First-principles data

Ca5V4O9 in I4/mmm was studied in r2SCAN meta-GGA, where its magnetic moment equals 0.00 Bohr magnetons per atom. PbLuAgS3 (lead lutetium silver sulfide) in Cmcm, orthorhombic was studied in rev-vdW-DF2, where its magnetic moment equals 0.00 Bohr magnetons per atom. Y2Co15Ni2 intermetallic in R-3m, rhombohedral was studied in r2SCAN meta-GGA, where its magnetic moment equals 1.39 Bohr magnetons per atom. KGe2N3 in C2/c was studied in r2SCAN meta-GGA, where its magnetic moment equals 0.00 Bohr magnetons per atom.